Computed values

At the B2GP-PLYP-D3(BJ)//ωB97X-D3(BJ) level, gaseous RhF2(NH2)⁺ (quartet, cation of: amidodifluororhodium) (remark: the doublet is spin-contaminated, so the true gap may differ much; a ground state's spin is unsure) shows an electronic energy of the doublet relative to the quartet of 0.11 eV.
According to r2SCAN-D4//ωB97X-D3(BJ), gaseous OsMe2⁻ (quartet, anion of: dimethylosmium) has an electronic energy of the doublet relative to the quartet of 0.03 eV.
According to r2SCAN-D4//ωB97X-D3(BJ), gaseous RhF6 (name: rhodium hexafluoride) (remark: the doublet is spin-contaminated, so the true gap may differ much) has an electronic energy of the doublet relative to the quartet of 0.45 eV.
According to r2SCAN-D4//ωB97X-D3(BJ), gaseous IrBr⁻ (quartet, anion of: iridium monobromide) (remark: a ground state's spin is unsure) has an electronic energy of the doublet relative to the quartet of 0.24 eV.